Calculations on N_O near the a-Al2O3/a-InGaZn4O7 interface (6.4 Å into the amorphous InGaZn4O7 from interface 1, at a site bonded to 1 Ga + 1 In + 2 Zn) with HSE06 (remark: one site in one model; the glass itself may hold the carrier; includes a wider rearrangement of the stack; this method missed its lab check) yield a transition level above valence band of amorphous Al2O3 (+1/-1) of 1.16 eV and a transition level below conduction band of amorphous Al2O3 (+1/-1) of 4.28 eV.